{"compound": "In7As3Sb4", "space_group": "R3m, No. 160", "method": "HSE06", "calculated gap between filled and empty levels [eV]": 0.000}